We ran r²SCAN+rVV10 on the 180° domain wall on the (11-20) plane in wurtzite Ga<sub>0.683</sub>Sc<sub>0.317</sub>N (armchair domain wall, single random-alloy snapshot (240 sites)) and found that its mean Ga bond length inside a domain is 1.962 Å, its mean Sc bond length inside a domain is 2.073 Å, its avg. Ga bond length, DW region is 1.958 Å and its avg. Sc bond length, DW region is 2.069 Å.